The (112̄0) face of InAlPSb (P3m1, trigonal) (4.2 Å slab) was studied in hybrid DFT (HSE06), where its electron affinity equals 3.50 eV. The (100) face of Cd₄AsSe₂I (I4̄2m, tetragonal) (15.6 Å slab) was studied in DFT (r2SCAN), where its electron affinity equals 3.93 eV.